First-principles data

At the PBE level, Sr$_2$TiSnO$_6$ in No. 225 (fixed Ba$_2$TiSnO$_6$ cell) shows a computed lowest direct bandgap of 2.664 eV.

At the GW (G₀W₀@PBE) level, calcite-type scandium borate shows a computed lowest direct bandgap of 7.048 eV.

According to GW (G₀W₀@PBEsol), ordered Si$_{0.625}$Ge$_{0.375}$ in No. 215 has a computed lowest direct bandgap of 0.876 eV.

At the PBE level, a sheet of PbSnNF shows a computed lowest direct bandgap of 0.734 eV.

At the HSE06 level, GeSiCSn in No. 31 (-1% axial strain in the [001] direction) shows a computed lowest direct bandgap of 0.804 eV.

At the HSE06@PBE level, MgSn$_5$O$_6$ in No. 6 shows a computed lowest direct bandgap of 1.781 eV.

According to HSEsol, Al2B4N3P3 in Amm2 has a computed lowest direct bandgap of 1.922 eV.

According to HSE06@PBE, potassium orthostannate in No. 2 has a computed lowest direct bandgap of 4.142 eV.

According to HSE06, a two-dimensional structure of gold(I) chloride (-0.5% in-plane biaxial strain) has a computed lowest direct bandgap of 3.423 eV.

According to PBEsol, Ga$_7$Te$_{10}$ in No. 155 has a computed lowest direct bandgap of 0.848 eV.

At the HSE06@PBE level, Y$_2$AlN$_3$ in No. 146 shows a computed lowest direct bandgap of 3.649 eV.

At the PBE level, YScN2 in P4/mmm (+1.6% uniaxial strain along [110], other dimensions held) (remark: doubtful: the gap is so narrow that the bands may be crossed or inverted) shows a computed lowest direct bandgap of 0.070 eV.